Computed values

Calculations on the reaction W-O + H2S → W-SH + H-O of one molecule with one W-O bond in WO3 (amorphous) (attack on W bonded to 5 O, cleaving one typical 2.02 Å bond to O that bridges 2 W at 170°) with PBE0-D3(BJ) on r²SCAN+rVV10 geometries (remark: the same calculation in r2SCAN+rVV10 missed its lab check on reaction energies; a learned potential made the glass; other bonds change too; its cells are open ones, with large voids; the search is unsure in glasses with a metal; the attacked bond doesn't fully break) yield a reaction energy ΔE referenced to the isolated molecule and the bare glass, negative if favorable of -0.33 eV. With rev-vdW-DF2, we obtain for the band of the O-H stretch of OH bonded to Si (one mode per cell) at the reacting site before the step Hf-O-H* + HfCl4 → Hf-O-HfCl3* + HCl (earlier: HfCl4 binds at O-H and loses Cl as HCl, then H2O replaces the grafted group's Cl with OH, releasing HCl (three times)) on hydroxylated (101) face of α-cristobalite SiO2 with 4.9 OH nm⁻² present as single silanols (computational cell 1.6 nm² in area) a mean bond distance of the stretching bonds of 0.974 angstrom. Calculations on the mean spectrum of 8 random O atoms in amorphous In-Ga-Zn oxide (In:Ga:Zn = 1:1:2) (defect-free, quenched sample 7, 1 eV broadening, energy scale calibrated to ZnO's measured peak) with r²SCAN with half a core hole (remark: such values missed their lab check; a learned potential made the glass) yield a leading-edge position of the O K-edge XAS at σ_abs = 0.25 Mb of 531.93 eV, an E_centroid (O K-edge XAS, 528–548 eV) of 538.97 eV, an O K-edge XANES peak energy (peak 1 of 2) of 534.8 eV and an O K-edge NEXAFS peak energy (2nd peak out of 2) of 537.9 eV. Calculations on an O atom (of a hydroxyl; neighbours Zn at 1.99 Å (which has 4 O), Zn at 2.14 Å (5 O), In at 2.39 Å (6 O); H at 0.975 Å; 0.97 Å from the defect) at interstitial H (charge -1; as a hydroxyl; nearest metals Zn at 2.4 Å, In at 2.5 Å, Zn at 2.6 Å, In at 2.7 Å and Zn at 2.7 Å) in amorphous In-Zn oxide (In:Zn = 1:2) with HSE06 ΔSCF on r²SCAN geometries (remark: a learned potential made the glass; it may ionize in a larger cell; metals trap two of the electrons, and in HSE06 such forms are almost never as stable as charge +1; without the cell's charged background, about 0.2 eV higher per unit of positive charge) yield an O 1s core-level binding energy shift relative to the O average in the defect-free film of 1.39 eV. With r2SCAN, we obtain for interstitial O near the interface of amorphous Al2O3 on bixbyite In2O3(001) (2.7 Å into the amorphous Al2O3 from interface 2, bonded to 1 Al + 1 In + 1 O at charge +2, bonded to 3 Al at charge -2, Fermi level at the VBM of bixbyite In2O3, against O2 molecules) (remark: one site in one model; the defect moves or rebonds away from this site; not converged with the cell's size; its depth differs with its charge; not checked against measurements) a defect formation energy in charge state -2 of 4.59 eV. Calculations on Sn on Te's site in ZnTe (F-43m) (charge -2) with PBEsol yield an isotropic on-site force constant of Sn of 10.5 eV/Å². With r²SCAN+rVV10, we obtain for an intact Hf–O bond close to the interface between amorphous HfO2 and the amorphous SiO2 beneath it (model 2) (0.9 Å into the amorphous HfO2 from interface 1, total charge 0, reaction: among the atoms of Hf-O + H2, a step that breaks Hf-O and H-H and forms Hf-O, Hf-H, Hf-O and O-H) (remark: one path at one site in one model; a more direct path may be much lower; may include a change elsewhere in the stack; the end differs between HSE06 and r2SCAN; not checked against measurements) an E_TS − E_FS of 0.15 eV. Calculations on a Ge-on-Al substitution (Ge_{Al}) in alpha-aluminium oxide (spin magnetic moments of 0 and 1 μB in charge states +1 and 0, respectively) with HSE06 (remark: one charge is never the lowest (negative U)) yield a mass-weighted displacement ΔQ between charge states +1 and 0 of 1.89 amu^½ Å and a largest single-atom relaxation between charge states +1 and 0 of 0.18 angstrom. Calculations on tetragonal (P42/nmc) ZrO2 co-doped with 6.25 at.% Ge and 6.25 at.% Sn (cation basis) (unstressed, disorder represented by a single Zr28Ge2Sn2O64 quasirandom cell) with LDA (remark: the same calculation in r2SCAN+rVV10 missed its lab check) yield a relative energy with respect to the ferroelectric Pca2_1 phase of -32.2 meV per formula unit. With HISS, we obtain for a N-on-O substitution (N_{O}) in c-indium sesquioxide (spin magnetic moments of 2 and 1 μB in charge states +3 and +2, respectively) a mass-weighted displacement ΔQ between charge states +3 and +2 of 3.70 amu^½ Å and a largest single-atom relaxation between charge states +3 and +2 of 0.27 angstrom. With LC-ωPBE-D3(BJ)/SMD//B3LYP-D4, we obtain for the aqueous cleavage of the Sn-O bond of Sn(OH)-OSnOH (a cluster model of SnO) by HCl (3 further explicit waters, etchant at 1 mol/L, its parts already together, a path on which the metal first binds the new group) (remark: this method missed its lab check; the change with temperature is unreliable; rough, as its top isn't a saddle; the metal has fewer neighbors than in many solids, so may react far more easily than its film; the metal may hold too few waters; ωB97M-V's barriers on metals are below measured ones; forms with a further bridge, which can be much lower, were left out) a log10(k_Eyring/s⁻¹) per bond at 80 °C with 1 mol/L pre-associated etchant of 10.2. Calculations on the reaction CoCp2* → Co(cyclo[CCHCHCHCH])(Cp)* + H* on Co/Si-terminated CoSi(100) precovered with 10.2 H per nm² (1.56 nm² cell) with harmonic transition-state theory on rev-vdW-DF2 (remark: this method missed its lab check on clean surfaces' barriers; any barrier to entering the layer is left out; may be too fast, as any rise to the separated fragments isn't counted) yield a log10 of the unblocked reaction probability per gas-surface encounter at 300 °C (no blocking by the layer) of 0.0. With r²SCAN with semicore states, we obtain for an O atom (bonded to 1 In and 2 Zn at 1.92 to 2.02 Å) in In-Ga-Zn oxide (amorphous, 1:3:6 metal atomic ratio) (defect-free, melt-quenched sample 7) (remark: such values missed their lab check; a learned potential made the glass) a ¹⁷O NMR quadrupolar coupling parameter C_Q of 5.52 MHz. Calculations on boron atoms inserted at random interstitial positions in RuAl (ruthenium aluminide) (Pm-3m) (N_defects/N_sites = 2.8/100) with PBEsol yield a typical B–B nearest-neighbor distance of 4.88 angstrom, a typical nearest-neighbor distance from B to Al of 1.98 angstrom, a typical nearest-neighbor distance from B to Ru of 2.04 angstrom, a typical Al–Al nearest-neighbor distance of 2.94 angstrom, a typical nearest-neighbor distance from Al to Ru of 2.56 angstrom and a typical Ru–Ru nearest-neighbor distance of 2.93 angstrom. With r²SCAN+rVV10, we obtain for the polar Pca2₁ phase of HfO2 with 6.25 cat.% Er and compensating vacancies on 1.56% of O sites ((111) film, +2% biaxial strain, Hf30Er2O63 SQS cell, homogeneous polarization switching via the tetragonal phase) (remark: the tetragonal structure is distorted) a mean distance moved by the anions relative to the cations of 0.495 angstrom and an effective charge of an anion over its travel of -1.93 e. With r²SCAN+rVV10, we obtain for the S_O defect near the amorphous HfO2/1L MoS2 interface (a-HfO2 side, 1.4 Å from interface 2, site with 3 Hf nearest neighbors) (remark: one site in one model; one charge is only metastable; includes a wider rearrangement of the stack; the same calculation in HSE06 missed its lab check) a thermodynamic charge transition level ε(+2/+1) relative to the valence band maximum of monolayer MoS2 of 2.01 eV.